Calculated properties

Calculations on C5H5AgO4 (space group P21, no. 4) with r²SCAN+rVV10 yield a 44 component of the elastic stiffness tensor in Voigt notation of 7.2 GPa, a 55 component of the elastic stiffness tensor in Voigt notation of 8.5 GPa, a 66 component of the elastic stiffness tensor in Voigt notation of 6.7 GPa, a 15 component of the elastic stiffness tensor in Voigt notation of 8.3 GPa, a 25 component of the elastic stiffness tensor in Voigt notation of 2.0 GPa and a 35 component of the elastic stiffness tensor in Voigt notation of -4.2 GPa.

Calculations on Rb3ZnNi2F9 (space group P-3m1, no. 164) with r²SCAN+U yield a 11 component of the elastic stiffness tensor in Voigt notation of 145 GPa, a 12 component of the elastic stiffness tensor in Voigt notation of 54.9 GPa, a 13 component of the elastic stiffness tensor in Voigt notation of 55.2 GPa, a 33 component of the elastic stiffness tensor in Voigt notation of 144 GPa, a 44 component of the elastic stiffness tensor in Voigt notation of 45.1 GPa and a 14 component of the elastic stiffness tensor in Voigt notation of -0.3 GPa.

Calculations on Fr3Fe2Cl8 (space group C2/m, no. 12) with r²SCAN+U+rVV10 yield a 44 component of the elastic stiffness tensor in Voigt notation of 4.1 GPa, a 55 component of the elastic stiffness tensor in Voigt notation of 4.3 GPa, a 66 component of the elastic stiffness tensor in Voigt notation of 7.7 GPa, a 15 component of the elastic stiffness tensor in Voigt notation of -0.4 GPa, a 25 component of the elastic stiffness tensor in Voigt notation of 0.9 GPa and a 35 component of the elastic stiffness tensor in Voigt notation of 0.6 GPa.

With DFT (r2SCAN), we obtain for ordered Sr0.5Ca0.5PdIn2 (space group Amm2, no. 38) a 44 component of the elastic stiffness tensor in Voigt notation of 24.1 GPa, a 55 component of the elastic stiffness tensor in Voigt notation of 27.9 GPa and a 66 component of the elastic stiffness tensor in Voigt notation of 51.1 GPa.

Calculations on NiRh4Ga5 (space group P4/mmm, no. 123) with DFT (r2SCAN) yield a 11 component of the elastic stiffness tensor in Voigt notation of 270 GPa, a 12 component of the elastic stiffness tensor in Voigt notation of 153 GPa, a 13 component of the elastic stiffness tensor in Voigt notation of 184 GPa, a 33 component of the elastic stiffness tensor in Voigt notation of 247 GPa, a 44 component of the elastic stiffness tensor in Voigt notation of 83.6 GPa and a 66 component of the elastic stiffness tensor in Voigt notation of 84.6 GPa.

With DFT (r2SCAN), we obtain for BaTe2O6 (space group Cmcm, no. 63) a 11 component of the elastic stiffness tensor in Voigt notation of 203 GPa, a 12 component of the elastic stiffness tensor in Voigt notation of 33.1 GPa, a 13 component of the elastic stiffness tensor in Voigt notation of 83.9 GPa, a 22 component of the elastic stiffness tensor in Voigt notation of 102 GPa, a 23 component of the elastic stiffness tensor in Voigt notation of 37.7 GPa and a 33 component of the elastic stiffness tensor in Voigt notation of 245 GPa.

With DFT (r2SCAN), we obtain for Ti4Pd3Al2 (space group C2/m, no. 12) a 46 component of the elastic stiffness tensor in Voigt notation of 5.5 GPa.

With r²SCAN+U, we obtain for CoAlF6 (space group P-1, no. 2) a 44 component of the elastic stiffness tensor in Voigt notation of 74.4 GPa, a 55 component of the elastic stiffness tensor in Voigt notation of 70.7 GPa, a 66 component of the elastic stiffness tensor in Voigt notation of 56.9 GPa, a 14 component of the elastic stiffness tensor in Voigt notation of -35.0 GPa, a 15 component of the elastic stiffness tensor in Voigt notation of 2.8 GPa and a 16 component of the elastic stiffness tensor in Voigt notation of 6.5 GPa.